* CaNiGa2 [#63], (001) slab, t_film = 13.8 Å: DFT-HSE06 work function Φ 4.05 eV
* Mn2Ni4Zn3 [#12], (001) slab, t_film = 7.4 Å: HISS (remark: doubtful) work function Φ 4.12 eV
* AuCu5 [Cmmm], (100) surface, 11.0 Å film: mBEEF work function Φ 4.72 eV
* Cr2Rh3 [I4/mmm], (001) surface, 9.1 Å film: DFT-r2SCAN work function Φ 4.49 eV
* Zr3Rh2PdAl3 [P-62m], (10-10) surface, 6.2 Å film: TASK work function Φ 3.28 eV
* CaMgGa3 [#119], (100) slab, t_film = 6.3 Å: DFT-HSE06 (remark: doubtful: the cells may differ in a second way, such as a distortion that only some of them made, so their differences needn't come from the stated change) work function Φ 3.91 eV
* V2Ru [#164], (10-10) slab, t_film = 10.7 Å: DFT-r2SCAN work function Φ 3.92 eV
* Li2BaCd2Ge2 [#166], (10-11) slab, t_film = 11.7 Å: DFT (LDA) work function Φ 3.75 eV